Calculated properties

Ga0.4375In0.5625As/In0.5625Al0.4375As0.125P0.875 interface grown on InP(001) by HSE06 with spin–orbit coupling -> hole barrier from the first layer into the second 0.482 eV, calculated first layer's gap 0.601 eV
zinc-blende GaN in F-43m by HSE06 hybrid DFT -> complexity factor of the electrons in HSE06 1, electron mass in HSE06, in the lightest direction 0.20 mₑ, electron mass in HSE06, in the heaviest direction 0.20 mₑ, assured complexity factor of the electrons in HSE06 1, assured density-of-states mass of the electrons in HSE06 0.20 mₑ
R-3m CuGaO2(01-12) on F-43m VFeSb(100) by r2SCAN+rVV10 -> work of separation 1.38 J/m², shortest distance across 2.05 Å, interface dipole 0.331 eV
film of PtGe2 (010) on tetragonal MoO2 (101) by r2SCAN+rVV10 -> work of separation 1.52 J/m², shortest distance across 1.92 Å
AlSb (110) on an In2O3 (110) substrate by r2SCAN+rVV10 with HSE06 band edges -> valence offset (film less substrate) 2.98 eV, conduction offset (film less substrate) 1.93 eV
Sb2Te (0001) contact on SrMg2As2 (0001) by r2SCAN+rVV10 with HSE06 band edges (remark: this method failed a lab check: a barrier's change between two metals on one substrate) -> electron barrier 1.70 eV, hole barrier 0.154 eV
R-3m KSmS2(10-14) on P3221 SiO2(10-10) by r2SCAN+rVV10 -> shortest distance across 2.12 Å, interface dipole -1.94 eV
film of IrO2 (110) on Lu2Si2O7 (110) by r2SCAN+rVV10 (remark: this method failed a lab check: work of separation) -> work of separation 1.32 J/m²
film of ZnGa2O4 (111) on Tl2O (0001) by r2SCAN+rVV10 -> work of separation 1.20 J/m², shortest distance across 2.46 Å, interface dipole 0.0526 eV
F-43m ZnTe(110) on I4/mcm Ba3SiO5(112) by r2SCAN+rVV10 -> work of separation 0.572 J/m², shortest distance across 1.89 Å, interface dipole 1.93 eV
film of ThNi2 (10-10) on CdTe (110) by r2SCAN+rVV10 (remark: this method failed a lab check: work of separation) -> work of separation 2.03 J/m²
film of ZrGe2 (001) on Zr5Te4 (110) by r2SCAN+rVV10 -> work of separation 1.68 J/m², shortest distance across 2.74 Å, contact potential 0.717 eV
LaZn (110) contact on La2Hf2O7 (110) by r2SCAN+rVV10 with HSE06 band edges (remark: this method failed a lab check: a barrier's change between two metals on one substrate) -> hole barrier 4.54 eV
film of Ag (110) on TlInSe2 (100), fit 4 by r2SCAN+rVV10 -> shortest distance across 2.59 Å, interface dipole -0.438 eV
film of Nd (0001) on BeSiN2 (100) by r2SCAN+rVV10 -> shortest distance across 2.38 Å, interface dipole -0.673 eV
film of Pt (100) on NiSi (001), fit 4 by r2SCAN+rVV10 -> work of separation 4.90 J/m², shortest distance across 2.27 Å, contact potential 1.22 eV
film of Ta (100) on rhombohedral Ga2O3 (01-12) by r2SCAN+rVV10 -> shortest distance across 2.03 Å, interface dipole -0.137 eV
film of HfN (100) on hexagonal BN (0001) by r2SCAN+rVV10 -> shortest distance across 2.82 Å, interface dipole 0.480 eV
LaPd3 (111) contact on Ba4Ta2O9 (0001) by r2SCAN+rVV10 with HSE06 band edges (remark: this method failed a lab check: a barrier's change between two metals on one substrate) -> electron barrier 1.84 eV, hole barrier 3.76 eV
Al0.125Ga0.875N/Al0.0625Ga0.9375N on GaN(10−10) by HSE06 with spin–orbit coupling (remark: this method failed a lab check: barrier for holes) -> hole barrier from the first layer into the second -0.0314 eV
film of GaPO4 (0001) on rhombohedral Al2O3 (0001) by r2SCAN+rVV10 -> work of separation 2.81 J/m², shortest distance across 1.75 Å, interface dipole 1.91 eV
AgAlS2 (101) on a BaF2 (110) substrate by r2SCAN+rVV10 with HSE06 band edges -> valence offset (film less substrate) 3.40 eV, conduction offset (film less substrate) -2.25 eV
monoclinic La2(CN2)3 in No. 12 by r2SCAN meta-GGA -> shear modulus 30 GPa, Young's modulus 80 GPa
film of CsBr (110) on BaSnO3 (110), fit 4 by r2SCAN+rVV10 -> work of separation 0.481 J/m², shortest distance across 2.87 Å, interface dipole -1.16 eV